Simulation summary

With PBEsol on HSE06 geometries, we obtain for Cr on Sn's site in rutile SnO2 in P42/mnm (charge +1, spin 1/2, about D2h symmetry, nucleus: Sn with 6 O at 2.05 to 2.14 Å, 3.72 Å from the atom with the most spin, mean of 4 alike) (remark: the ground state is unsure; the isotropic part lacks core polarization) an isotropic ¹¹⁹Sn hyperfine coupling a of -78.3 MHz and an axial ¹¹⁹Sn hyperfine coupling b (A∥ = a + 2b) of -3.52 MHz.